Computed values

DFT-HSE06 predicts that a tin monovacancy in rutile tin dioxide [No. 136] (charge -2, spin 1, about Ci symmetry, nucleus: Sn with 6 O at 1.93 to 2.12 Å, 2.1 Å from the atom with the most spin, mean of 2 alike) (remark: this charge is never the stable one; the isotropic part lacks core polarization) has a smallest-magnitude principal value of the ¹¹⁹Sn hyperfine tensor of 76.2 MHz, a principal ¹¹⁹Sn hyperfine coupling constant of intermediate magnitude of 77.2 MHz and an A(¹¹⁹Sn) principal value (largest in magnitude) of 86.1 MHz.
DFT-r2SCAN predicts that an In atom (neighbours O at 2.05, 2.06, 2.18, 2.18 and 2.21 Å; nearest metal In at 2.98 Å; 5.21 Å from the defect) at an O vacancy (charge +1; the missing O was bonded to 2 In and 2 Zn; nearest metals Zn at 1.7 Å, In at 2.1 Å, In at 2.2 Å, Zn at 2.9 Å and Zn at 3.4 Å) in amorphous oxide with a metal composition of In:Ga:Zn = 5:1:3 (remark: a learned potential made the glass; the structure isn't a minimum in HSE06; it may ionize in a larger cell; this form is never the stable one in HSE06) has a s-like net spin within the atom's PAW radius of 0.004 electrons, a n$_{p}$↑ − n$_{p}$↓ within the atomic PAW sphere of 0.003 electrons and a d-projected spin population within the atomic PAW sphere of 0.001 electrons.
LAK + defect scattering theory gives tungsten replacing aluminum in titanium trialuminide [No. 139] (Wyckoff position 2b (Al), D0_22 phase) (remark: not checked against measurements) an average residual resistivity per at.% over crystal directions, dilute limit of 13.6 μΩ cm per at.%.
r2SCAN+rVV10 predicts that an N atom (bonded to 3 H, and to Si of the surface) of intact adsorbed NH3 on SiO$_{2}$ (amorphous, dried, strained and exposed Si, free OH: 1.4/nm²) (surface concentration Γ = 0.69 nm⁻²) (remark: one small patch, and a learned potential made the glass; the surface is metastable, as it has a lower form) has a N–H bond length of 1.02 Å, an adsorbate–surface N–Si bond length of 1.90 Å and a height h above the top non-H atom of the adsorbate-free slab of 0.2 Å.
PBEsol on r2SCAN+rVV10 geometries predicts that a free-standing (100) film of 6 cation layers cut from polar orthorhombic (Pca21) ZrO2 (polar axis c, 1×2 cell, bare, doped with 2 Y for Zr and 1 O vacancy per 51 Å² cell, dopants in the second cation layer) (remark: the same calculation in r2SCAN+rVV10 missed its lab check; the doped film is only metastable; the doped film is only metastable with the dopants in the middle) has an energy change on moving Y from the middle of the film to this layer (negative if favorable) of -0.123 eV per Y.
r2SCAN+rVV10//rev-vdW-DF2 gives the surface reaction CHCHC(C)O(ads) + O(ads) → CCHC(C)O(ads) + OH(ads) on Mo(321) (remark: not checked against measurements) an energy change of the surface reaction, each species adsorbed on its own of 0.44 eV.
rev-vdW-DF2 predicts that Ni_5 cluster on monolayer MoSe$_{2}$ (lowest-energy isomer identified, without surface reaction) (remark: the same calculation in r2SCAN+rVV10 missed its lab check; rests on an intact structure that is metastable against reacting with the surface; the program warned about an electronic state) has an average energy per atom needed to remove all atoms of the cluster from the surface to vacuum as free atoms of 3.12 eV.
LAK + Boltzmann transport with a constant relaxation time predicts that B$_{6}$Rh$_{8}$Sr$_{3}$ [No. 69] (r²SCAN geometry, a < b < c setting) (remark: the same calculation in r2SCAN missed its lab check on Hall coefficients for a constant mean free path) has an ordinary R$_{H}$ at 295 K (H ∥ a, low-field limit, negative if electron-like) of 5.52 ×10⁻¹⁰ m³/C, a low-field ordinary Hall constant at 295 K for a field applied along the b direction (positive if hole-like) of 2.47 ×10⁻¹⁰ m³/C, a normal Hall coefficient at 295 K in a weak magnetic field parallel to c (negative for n-type conduction) of 6.46 ×10⁻¹⁰ m³/C and an orientation-averaged normal Hall coefficient at 295 K (low field, negative for n-type conduction) of 4.82 ×10⁻¹⁰ m³/C.
r2SCAN+rVV10 gives a freestanding ($\bar{1}$11)-oriented monoclinic ZrO$_{2}$ (P21/c) thin film with a thickness of 5 cation layers (surface cell: 1 × 2, adsorbates: none) (remark: not checked against measurements) a layer-averaged cation Bader charge (cation layer 1 from the surface, mean of top and bottom) of 2.64 e, a layer-averaged cation Bader charge (cation layer 2 from the surface, mean of top and bottom) of 2.68 e and a layer-averaged cation Bader charge (cation layer 3 from the surface, mean of top and bottom) of 2.67 e.
r2SCAN on r2SCAN+rVV10 geometries predicts that a Hf atom (bonded to 4 O, and to N of the surface) of intact adsorbed Hf(OEt)4 on β-Si$_{3}$N$_{4}$(0001) surface with 6.0 NH$_{2}$ and 6.0 NH groups per nm² (surface concentration Γ = 0.67 nm⁻²) has a Q$_{Bader}$ of Hf (ground state) of 2.58 e, a Bader atomic charge q(Hf) in the core-hole final state, hole charge counted of 2.72 e and a Bader electrons gained by the adsorbate upon core-hole creation (overestimates the charge transfer) of 0.14.
LC-ωPBE-D3(BJ)/SMD//B3LYP-D4 gives the aqueous oxidation of the Si-Si bond of SiF-Si at a corner of a ten-atom cage cut from silicon and capped with H, as on a (111) face (a cluster model of silicon) by HO2⁻ (3 further explicit waters, etchant at 1 mol/L, an alternative to the lowest path found, multistep oxidation) (remark: this method missed its lab check) a free energy of activation ΔG$_{act}$ (25 °C, max. rise from reactants or any prior minimum) of 103.9 kJ/mol.
DFT-r2SCAN predicts that [0001](01$\bar{1}$0) slip in tantalum disilicide [No. 180] (d = 0.66 Å between the atomic planes on either side of the cut) has a slip vector magnitude of 6.558 Å.
r2SCAN with semicore states gives an O atom (bonded to 2 In and 2 Ga at 1.96 to 2.24 Å) in amorphous oxide of In and Ga in the atomic ratio 1:5 (quenched sample no. 2, free of defects) (remark: such values missed their lab check; a learned potential made the glass) a C_Q(¹⁷O) of -3.05 MHz.
DFT-PBEsol predicts that ferroelectric Pca21-phase ZrO$_{2}$ with uncompensated V_O (4.69% of O sites) (Zr$_{32}$O$_{61}$ supercell, cell shape and volume relaxed to zero stress) (remark: not checked against measurements) has an a-axis lattice constant of 5.254 Å, a cell parameter b of 5.053 Å and a c-axis lattice constant of 5.038 Å.
PBEsol (partly with r2SCAN force constants) + T-matrix and Boltzmann transport predicts that zinc replacing beryllium in alpha-beryllium oxide (defect charge -2, conc. 1E20 cm-3, w/o free-carrier scattering, directional avg.) (remark: the same calculation in r2SCAN missed its lab check on dopants that give free carriers) has a κ$_{L}$ (300 K, defect mass perturbation only) of 194 W/m·K.
scalar-relativistic LDA gives the Zr + Ru system (two neutral atoms in free space) (b = 0 trajectory on the lowest electronic state found, as a function of relative translational energy) (remark: not checked against measurements) a distance of closest approach at 1000 eV of 0.669 Å and a distance of closest approach at 3000 eV of 0.4746 Å.
DFT-HSE06 gives Mg on Si's site in 3C-SiC [F-43m] (in its lowest form at each charge) (remark: not checked against measurements) a lowest principal value of the elastic dipole tensor for q = -1, E$_{F}$ = E$_{VBM}$ (positive = expansive) of 7.1 eV, a middle principal elastic dipole moment at charge -1, Fermi level at VBM (sign convention: positive expands the crystal) of 13.4 eV and an elastic dipole tensor, max. principal value (q = -1, E$_{F}$ at VBM, > 0 for expansion) of 13.4 eV.
DFT-r2SCAN gives an O atom (bonded to 1 Ga and 3 Zn; to 1 Ga and 2 Zn without the defect; 2.78 Å from the defect) at an O vacancy (charge +2; the missing O was bonded to 1 In and 3 Zn; nearest metals Zn at 2.1 Å, In at 2.2 Å, Zn at 2.7 Å, Zn at 2.8 Å and Ga at 3.3 Å) in low-density amorphous InGaZnO$_{4}$ (5.53 g/cm³) (remark: not checked against measurements; a learned potential made the glass; without the cell's charged background, about 0.2 eV higher per unit of positive charge; with the core hole its sign may differ) an O 1s BE shift (initial state only) vs. mean O BE of the defect-free film of 0.33 eV and an initial-state O 1s core-level shift (CLS) from the same atom's binding energy in the pristine structure of 0.68 eV.
r2SCAN+rVV10 with HSE06 band edges predicts that silicon replacing selenium in arsenic triselenide [No. 12] (at the 4i position with 3 As nearest neighbours at 2.64 Å on average) (remark: a further charge may be stable; this method missed its lab check) has a maximum stable charge state of 0.00 e and a lowest stable charge state of -2 e.
ωB97X-D3(BJ) predicts that gaseous Sn(nBu)Cl2 (name: butyldichlorotin) has a r(Sn-C) (center to ligand) of 2.173 Å, a r(Sn-Cl) (center to ligand) of 2.341 Å, a narrowest C–Sn–Cl angle of 107 degrees, a largest ∠C–Sn–Cl of 108 degrees and an angle between two Sn–Cl bonds of 104 degrees.
ωB97M-V//ωB97X-D3(BJ) predicts that gaseous InMe2(OPh) (name: dimethyl(phenoxo)indium) has a proportion of In 5p character in the extra electron's orbital in the optimised anion structure of 42 %, a proportion of In 5s character in the extra electron's orbital in the optimised anion structure of 24 %, a proportion of C 2p character in the extra electron's orbital in the optimised anion structure of 14 %, a contribution from outside the free atoms' occupied shells to the extra electron's orbital in the optimised anion of 8 % and a r$_{rms}$ of the extra electron's orbital in the relaxed anion of 2.2 Å.
DFT-PBEsol gives AgHf [No. 129] (structure optimized with r2SCAN) a ρ₀λ product along a (constant mean free path approximation) of 11.9 ×10⁻¹⁶ Ω m², a ρλ along the c axis at constant λ of 17.7 ×10⁻¹⁶ Ω m² and a resistivity times electron mean free path (same λ for all states, from the directional mean of the conductivity) of 13.3 ×10⁻¹⁶ Ω m².
PBE0-D3(BJ)//ωB97X-D3(BJ) predicts that the Cu + C$_{2}$H$_{4}$ dissociation channel of the isolated Cu(C$_{2}$H$_{4}$) molecule (remark: not checked against measurements) has a BDE(0 K) of 0.24 eV.
scalar-relativistic r2SCAN gives the Si + Ti system (two neutral atoms in free space) (pair potential normalized to the Coulomb repulsion of the bare nuclei, lowest electronic state obtained) (remark: not checked against measurements) an interatomic screening function at 0.15 Å separation of 0.362, an interatomic screening function at 0.2 Å separation of 0.276, an interatomic screening function at 0.25 Å separation of 0.219, an interatomic screening function at 0.3 Å separation of 0.180, an interatomic screening function at 0.35 Å separation of 0.144 and an interatomic screening function at 0.4 Å separation of 0.115.
rev-vdW-DF2 predicts that RuI3 adsorbed on Al-terminated RuAl(100) (remark: some starts fell apart, so it may be short-lived) has a ΔZPE of adsorption of 0.01 eV, a total net Bader charge summed over the adsorbate atoms of -3.03 e, a Δφ on adsorption at 1.07 nm² per adsorbate of 1.68 eV and a highest harmonic vibrational frequency of the adsorbate of 160 1/cm.
ωB97M-V/SMD//B3LYP-D4 predicts that Si-H bond oxidation by aqueous peracetic acid (Si cluster model Si(SiH$_{3}$)(OH)$_{2}$-H) (3 extra explicit H2O, [etchant] = 1 M, multistep oxidation pathway) (remark: this method missed its lab check; in ωB97M-V/SMD it lies below a neighboring minimum, so is no barrier from that side) has a Gibbs free energy change from the isolated reactants to the second transition state (hydrogen transfer) at 25 °C of 49.6 kJ/mol.
LAK on r2SCAN geometries predicts that an O atom (bonded to 2 Ga and 1 Zn; 3.40 Å from the defect) at an O vacancy holding one H (charge -1; as H on metal; the missing O was bonded to 2 Ga and 1 Zn; nearest metals Ga at 1.3 Å, Ga at 2.0 Å, Zn at 2.1 Å, Ga at 3.1 Å and Ga at 3.3 Å) in amorphous Ga-Zn oxide (Ga:Zn = 2:1) (remark: such values missed their lab check; a learned potential made the glass; metals trap two of the electrons, and in HSE06 such forms are almost never as stable as charge +1) has a C_Q(¹⁷O) of 4.88 MHz.
HSE06 on r2SCAN geometries predicts that an O atom (bonded to 3 In; 2.96 Å from the defect) at an O vacancy holding two H (charge 0; as two H on metals; the missing O was bonded to 3 In and 1 Ga; nearest metals Ga at 1.9 Å, In at 2.3 Å, In at 2.6 Å, In at 2.6 Å and Ga at 3.3 Å) in amorphous oxide with a metal composition of In:Ga:Zn = 2:1:2 (remark: such values missed their lab check; a learned potential made the glass) has a C_Q(¹⁷O) of 5.49 MHz.
DFT-r2SCAN predicts that a Zn atom (bonded to 4 O and 1 H; to 4 O without the defect; 1.83 Å from the defect) at interstitial H (charge -1; as H on metal; nearest metals Zn at 1.7 Å, Zn at 1.8 Å, Zn at 2.5 Å, Zn at 2.6 Å and Zn at 3.0 Å) in amorphous In-Zn oxide (In:Zn = 1:3) (remark: such values missed their lab check; a learned potential made the glass; usually not the lowest form at this charge; includes a lasting rearrangement of the glass) has a ⁶⁷Zn NQCC (C_Q) of -4.5 MHz and an asymmetry parameter of the nuclear quadrupole interaction of 0.52.
HSE06 at r2SCAN's lattice predicts that a substitutional nitrogen impurity neighboring nitrogen in an interstitial position in silicon (charge state 0, C2 symmetry) has an average N–Si bond length (3 bonds) for the second of the defect's two N atoms (64-site supercell, single k-point) of 1.795 Å and an average distance between one of the two defect N atoms and 3 neighboring Si atoms (64-site supercell, single k-point) of 1.795 Å.
r2SCAN + Boltzmann transport predicts that BiPd [No. 194] (remark: this method missed its lab check) has an a-axis phonon-limited resistivity at 373 K of 13.2 μΩ cm, an electron-phonon resistivity at 373 K along [001] of 17.0 μΩ cm and a ρ$_{ph}$,avg at 373 K (average over directions) of 14.3 μΩ cm.
scalar-relativistic r2SCAN predicts that an isolated pair of neutral Ca and Fe atoms (lowest electronic state found, positive if the Fe end is positive) has a μ at 1.8 Å separation of -4.74 D, a μ at 2 Å separation of -4.35 D and a μ at 2.2 Å separation of -0.34 D.